Simulation summary

Task: estimate the ωB97M-V without VV10//ωB97X-D3(BJ) result for gaseous Ru(PF3)4 (name: tetrakis(trifluorophosphine)ruthenium).
Answer: electric dipole moment 1.61 D

Q: What does HSE06 give for the (V_Si–F_i) defect complex in zinc-blende Si0.5Ge0.5 (ordered alloy, total magnetic moment 1 μB for q = 0 and 2 μB for q = -1) (remark: the same atoms are lower as another defect; the spin is unsure; such energies were too low in their lab check)?
A: The vertical emission energy for radiative electron capture at charge state 0 is 0.32 eV, the vertical defect-to-conduction-band transition energy, initial charge -1 is 0.61 eV, the classical (Franck-Condon) emission energy for radiative hole capture at charge -1 is 0.48 eV and the vertical valence-band-to-defect transition energy, initial charge 0 is 0.77 eV.

Q: What does detailed balance with unit sticking on rev-vdW-DF2 give for C6H6 adsorbed on Si-terminated C54-TiSi2(111) (remark: this method missed its lab check on binding energies)?
A: The log10 k_des(200 °C) in s⁻¹ is 10.6, the log10 k_des(300 °C) in s⁻¹ is 11.3 and the log10 k_des(400 °C) in s⁻¹ is 11.8.

Task: estimate the r²SCAN result for the (Ge_Si–V_O) defect complex in low quartz (SiO2) (charge 0, atom: Ge with 3 O at 1.77 to 1.78 Å and 1 Si at 2.45 Å, part of the defect).
Answer: ground-state Bader charge of Ge 1.67 e

Task: estimate the r²SCAN result for O_i near the a-Al2O3/a-InGaZnO4 interface (2.3 Å from interface 1 in a-InGaZnO4, bonded to 2 O for q = +2 and to 2 Ga + 1 Zn for q = -2, EF at the VBM of a-InGaZnO4, relative to O2 molecules) (remark: one site in one model; includes a wider rearrangement of the stack; not checked against measurements).
Answer: defect formation energy E_f for q = +2 0.48 eV

Q: What does LC-ωPBE-D3(BJ)/SMD//B3LYP-D4 with no outer waters give for the aqueous conversion of [SnCl2(OH)3(H2O)]⁻ (octahedral, singlet) to [SnCl2(OH)3]⁻ (trigonal bipyramidal, singlet) (balanced by liquid water) (remark: not checked against measurements)?
A: The change in standard Gibbs free energy at 25 °C is -5.2 kJ/mol.

Task: estimate the B2GP-PLYP-D3(BJ)//ωB97X-D3(BJ) result for the gas-phase dissociation GaHMeCl → GaHMe + Cl (remark: not checked against measurements).
Answer: D_0 4.63 eV

Q: What does RPBE + a wind-force scattering model give for the jump of one solute Zn atom into a neighboring Au vacancy in Au in Fm-3m (2.92 Å jump with fractional vector 0, 0.5, 0.5) (remark: the same calculation in r2SCAN missed its lab check)?
A: The electron-wind coefficient K = Z*_wind ρ for current along the jump (negative for a push along the electron flow) is -91 micro-ohm cm.

Task: estimate the r2SCAN+rVV10 result for H2Se at the mono-H-terminated Si(111) surface, one H per topmost Si (molecular adsorbate, areal density 0.87 nm⁻²).
Answer: net Bader charge of the adsorbate 0.00 e and adsorption-induced change in vacuum level, ΔE_vac 0.18 eV

Q: What does DD-PBE0 on r2SCAN+rVV10 geometries give for rock-salt CaO in Fm-3m?
A: The calculated band-gap energy is 6.17 eV.
As measured, it has a band gap of 6.9 eV (direct, from optical data).

Task: estimate the r2SCAN+rVV10//rev-vdW-DF2 result for the reaction CCHCH2CHCCHCH2CO* + O* → CCHCH2CHCCCH2CO* + OH* on Ir(111) (remark: not checked against measurements).
Answer: ΔE of reaction with adsorbates at infinite separation 0.28 eV

Task: estimate the harmonic transition-state theory on r2SCAN+rVV10//rev-vdW-DF2 result for H2O* + Cl* → HCl* + OH* on Al-terminated Al3Ta(110) (remark: the same calculation in rev-vdW-DF2 missed its lab check on barriers).
Answer: log10 of the reverse reaction rate per site in s⁻¹ at unit coverages and 300 °C 11.1

Task: estimate the PBEsol ΔSCF on r2SCAN+rVV10 geometries result for a Cl atom (bonded to 3 La of the surface) of the adsorbed product of the step HfCl4 → HfCl3* + Cl* on bare hexagonal La2O3(0001) surface (at a coverage of 0.83/nm²) (remark: its lab check passed, but had no case like this; the product may have lower forms; a little less sure, as it converged slowly).
Answer: Cl 2p3/2 core-level binding energy (CLBE, from the surface's pre-adsorption vacuum level, aligned to one measured peak) 202.51 eV

Task: estimate the HSE06+D3(BJ) result for an O dangling bond backed by one Al near the amorphous Al2O3/monolayer WSe2 interface (1.0 Å into the amorphous Al2O3 from interface 2, Fermi level at the VBM of monolayer WSe2, against H2 molecules) (remark: one site in one model; a nearby site is lower; a lower state of another sort isn't counted; the defect moves or rebonds away from this site; not checked against measurements).
Answer: E_form(q = -1) with respect to the H-passivated site 2.59 eV

Task: estimate the scalar-relativistic ωB97M-V result for a pair of neutral Mo and Ag atoms in vacuum (lowest-energy state found, classical scattering from the repulsive branch, as a function of c.m. collision energy) (remark: not checked against measurements).
Answer: momentum-transfer cross section at 100 eV 4.85 Å², momentum-transfer cross section at 300 eV 3.11 Å², momentum-transfer cross section at 1000 eV 1.81 Å² and momentum-transfer cross section at 3000 eV 0.982 Å²

Task: estimate the r2SCAN-D4/SMD//B3LYP-D4 result for the aqueous cleavage of the Si-O bond of Si(CH3)(OH)2-OSi(OH)3 (a cluster model of a low-k organosilicate) by water (helped by H3PO4) (3 further explicit waters, etchant at 1 mol/L, direct path with no adduct) (remark: this method missed its lab check; the change with temperature is unreliable).
Answer: log10(k_Eyring/s⁻¹) per bond at 80 °C with 1 mol/L etchant 0.0 and log10(k_Eyring/s⁻¹) per bond at 160 °C with 1 mol/L etchant 0.2

Task: estimate the HISS result for interstitial O in amorphous In-Ga-Zn oxide (In:Ga:Zn = 2:3:1) (at a site where it rests at charge 0 as a peroxide ion, with O bonded to Ga at 2.06 Å, Ga at 2.24 Å, In at 2.28 Å, and O bonded to In at 2.19 Å, In at 2.45 Å) (remark: a learned potential made the glass; not checked against measurements, and a related check on crystals missed; a single hole may be bound too weakly; one site in one model).
Answer: defect correlation energy U_eff -0.65 eV

Q: What does PBEsol give for the Σ27 (552)[1-10] symmetric tilt grain boundary in bcc Ta (remark: the same calculation in r2SCAN missed its lab check; may depend on the cell's size)?
A: The grain-boundary energy, γGB is 1.388 J/m^2.

Q: What does ωB97M-V/SMD//B3LYP-D4 give for the third transition state in the aqueous cleavage of the Si-Ge bond of SiH(GeH3)F-GeH3 (a cluster model of SiGe) by OH⁻ (3 further explicit waters, etchant at 1 mol/L, associative path; at this point: H transfer)?
A: The IAO charge on the central Si atom is 1.29 e and the net atomic charge of the leaving Ge from IAO population analysis is -0.14 e.

Task: estimate the transition-state theory on optB88-vdW//r2SCAN+rVV10 result for the reaction MoF6 → MoF5* + F* at a full inhibitor layer of acetylacetone (enol) (bound by Hacac → C5H7O2* + ½ H2; 3.4 per nm²) on TiN (100), bare (1.78 nm² supercell, gas pressure 10 Pa) (remark: not checked against measurements; a product has no bond to the surface, and might desorb; each molecule is taken to wait as the bound ion; from a constrained structure, not a true saddle; its electronic state is in doubt; the adsorbed precursor is ionized, so this holds only at about one per cell; the product can fall back, so it assumes a further step that takes 1 s; the top may be a constrained point on the way into the layer; with estimated vibrations).
Answer: log10 of the site-normalised net rate (s⁻¹) at 250 °C, parallel reactions not considered -4.7, log10 of the site-normalised net rate (s⁻¹) at 400 °C, parallel reactions not considered -1.3 and log10 of the site-normalised net rate (s⁻¹) at 550 °C, parallel reactions not considered 0.2

Q: What does PBE0-D3(BJ)/SMD//B3LYP-D4 with no outer waters give for the aqueous conversion of [Hf(NH3)(OH)2(H2O)5]²⁺ (dodecahedral, singlet) to [Hf(NH3)(OH)2(H2O)3]²⁺ (octahedral, singlet) (balanced by liquid water) (remark: not checked against measurements)?
A: The change in standard Gibbs free energy at 25 °C is -19.2 kJ/mol.

Task: estimate the r2SCAN+rVV10//rev-vdW-DF2 result for I adatom on Al/Ir-terminated IrAl(110) (remark: the same calculation in rev-vdW-DF2 missed its lab check).
Answer: adsorption energy E_ads (negative = bound) -3.08 eV and ΔE_form (ref. HI(g) and H2(g)) -1.99 eV

Q: What does r²SCAN give for an O atom (bonded to 1 In and 3 Zn; 3.00 Å from the defect) at an O vacancy (charge 0; the missing O was bonded to 1 In and 3 Zn; nearest metals Zn at 1.5 Å, Zn at 1.7 Å, Zn at 1.7 Å, Zn at 2.7 Å and In at 3.0 Å) in a-In-Zn-O (cation ratio In:Zn = 1:1) (remark: such values missed their lab check; a learned potential made the glass; it may ionize in a larger cell; includes a lasting rearrangement of the glass)?
A: The ¹⁷O NMR quadrupolar coupling parameter C_Q is 2.30 MHz and the quadrupole asymmetry parameter η is 0.33.

Q: What does HSE06 on r2SCAN geometries give for a Ga atom (bonded to 4 O; 2.85 Å from the defect) at an O vacancy holding one H (charge +1; as H on metal; the missing O was bonded to 2 In and 1 Zn; nearest metals In at 2.1 Å, In at 2.1 Å, Zn at 2.3 Å, Ga at 2.9 Å and Zn at 3.1 Å) in InGaZnO4 (amorphous) (remark: such values missed their lab check; a learned potential made the glass; the structure isn't a minimum in HSE06)?
A: The ⁷¹Ga quadrupole coupling C_Q (eQV_zz/h) is -13.5 MHz.

Task: estimate the r²SCAN result for F segregated to the coincidence interface between Mo(110) and Si-terminated 3C-SiC(111) (A = 0.84 nm² per solute, coincidence lattice of 6:5 surface meshes, azimuthal rotation 19.5°, SiC strained by 2.3% and 0.2%) (remark: this method missed its lab check; an idealized interface, with no sites tried inside the SiC; includes a transfer of charge that parted faces wouldn't have).
Answer: Rice-Wang change in work of separation per solute atom, solute on the SiC fracture surface (negative if embrittling) -4.00 eV and solute-induced change in the work of separation per unit area, with the solute left on the SiC fracture surface -0.76 J/m^2

Q: What does RPBE + dilute-defect thermodynamics give for Ti on Si's site paired with interstitial Si in TiSi in Pnma (lowest such form found) (remark: not checked against measurements)?
A: The Arrhenius formation energy at 300 °C at exact stoichiometry is 5.52 eV, the effective defect formation energy E_f,eff from the local Arrhenius slope of concentration at 300 °C, off-stoichiometric with 0.2 at.% excess Si is 7.15 eV and the effective defect formation energy E_f,eff from the local Arrhenius slope of concentration at 300 °C, off-stoichiometric with 0.2 at.% excess Ti is 3.94 eV.

Task: estimate the HSE06 on r2SCAN geometries result for a Ga atom (bonded to 5 O; 2.72 Å from the defect) at interstitial H (charge +1; as a hydroxyl; nearest metals Ga at 2.4 Å, Zn at 2.5 Å, Zn at 2.5 Å, Ga at 2.7 Å and Ga at 2.8 Å) in a-Ga-Zn-O (cation ratio Ga:Zn = 2:1) (remark: such values missed their lab check; a learned potential made the glass).
Answer: ⁷¹Ga quadrupole coupling C_Q (eQV_zz/h) 12.4 MHz

Q: What does PBE0-D3(BJ)//ωB97X-D3(BJ) give for electron ionization of gaseous AlH(OH2) with neutral loss of AlH to leave H2O⁺ and 2 free electrons (remark: not checked against measurements; a structure keeps a stray imaginary mode)?
A: The thermodynamic threshold energy at 0 K is 12.81 eV.

Q: What does r2SCAN+rVV10 give for the reaction OctPO3H2 → C8H18O3P* + H* (by O-H scission; OctPO3H2 = octylphosphonic acid) on Mo(110) (clean surface) (1.54 nm² of surface per supercell) (remark: crowded by its periodic images)?
A: The dTS(O–H) of the bond cleaved in the reaction is 1.22 Å, the TS imaginary frequency (lower bound) is 1120 cm⁻¹ and the ZPE correction to ETS (reference: separated reactants) is -0.25 eV.

Q: What does transition-state theory on r2SCAN+rVV10 give for butanal adsorbed on AlN(0001), with NH2 on three in four of the top Al atoms and NH3 on the rest (1.00 nm² cell) (remark: not checked against measurements; a lower, reacted state exists; the polar slab has an unscreened field)?
A: The activation energy for molecular desorption from the Arrhenius equation at 250 °C is 0.39 eV, the log10(A_des / s⁻¹) for molecular desorption at 250 °C is 16.5, the log10 k_des (k_des in s⁻¹) for desorption of the intact molecule at 150 °C is 11.7 and the log10 k_des (k_des in s⁻¹) for desorption of the intact molecule at 250 °C is 12.7.

Q: What does r2SCAN-D4//ωB97X-D3(BJ) give for the gas-phase dissociative ionization e⁻ + CMe2 → CMe⁺ + CH3 + 2 e⁻ (remark: not checked against measurements; a ground state's spin is unsure)?
A: The thermodynamic threshold energy at 0 K is 11.93 eV.

Q: What does transition-state theory on ωB97M-V//r2SCAN+rVV10 give for the reaction Mo(cht)(CO)3 → Mo(cht)(CO)2* + CO (Mo(cht)(CO)3 = tricarbonyl(cycloheptatriene)molybdenum) at a full inhibitor layer of (dimethylamino)trimethylsilane (bound by SiMe3(NMe2) + H* → SiC3H9* + C2H7N; 2.7 per nm²), less one molecule per cell, on a-Al2O3 (7.2 OH/nm²) (1.11 nm² supercell, gas pressure 10 Pa) (remark: not checked against measurements; one patch of a glass that a learned potential made; the slab has a lower form; with estimated vibrations)?
A: The Arrhenius activation energy for desorption of the gaseous product at 250 °C is 0.23 eV and the log10 of the rate coefficient for desorption of the gaseous product in s⁻¹ at 250 °C is 12.1.